DFT results

[GGA-PBE] orthorhombic ordered Al0.5Ga0.5As0.5P0.5 (No. 25), superlattice with 4/4 periodicity: theoretical density = 3.791 g/cm³, nearest-neighbor distance averaged over all atoms = 2.425 Å, lattice parameter a = 3.975 Å, lattice constant b = 3.975 Å, lattice parameter c = 22.46 Å, average nearest-neighbor distance around Ga (CN = 4) = 2.436 Å
[PBE+D3(BJ)] WSSe, two-dimensional crystal, parallel bilayer, S-on-W stacking: lattice parameter a = 3.218 Å, nearest-neighbor distance averaged over all atoms = 2.454 Å, height difference Δz between the highest and lowest atoms = 9.474 Å, centre-to-centre interlayer spacing = 6.212 Å